First-principles data

VW2MoSi8 (Pmmm)
functional: DFT-r2SCAN
DOS within ~0.4 eV of EF: 0.242 states/eV per atom

Pd8SnGe (C2/m)
functional: DFT-r2SCAN
DOS within ~0.4 eV of EF: 0.435 states/eV per atom
maximum phonon frequency at Γ (simulation cell): 251.7 cm-1
formation energy referenced to the Cmmm phases of Pd4Sn and Pd4Ge: 17.60 meV atom⁻¹